Computed values

Calculations on MgZnSe$_2$ in P$\bar{4}$m2 with DFT (PBEsol) yield an average lattice thermal conductivity at 300 K of 12.79 W/(m K), a basal-plane (⊥ c) lattice thermal conductivity at T = 300 K of 13.55 W/(m K), a lattice thermal conductivity parallel to c (300 K) of 11.26 W/(m K) and an average lattice thermal conductivity of the isotopically pure crystal at 300 K of 13.41 W/(m K).